Calculated properties

compound, symmetry, theory, ε_inf, optical index n, birefringence Δn, sub-bandgap reflectance, high-frequency polarizability α∞ [Å³ per formula unit], expt.
As2Se2S, #160, hybrid DFT (HSE06), 22.2, 4.71, 1.839, 0.422, 23.2, As2Se2S (amorphous): refractive index 2.7 (at 1550 nm)